Simulation summary

P substituting for Mo at the (103)[010] symmetric tilt grain boundary in C11b MoSi2, most stable site, one solute atom per 0.99 nm² by r2SCAN → shortest P-Si distance from the solute 2.26 Å, shortest P-Mo distance from the solute 2.70 Å, Bader charge of solute P -1.46 e, V_Voronoi of the P solute 13.9 Å3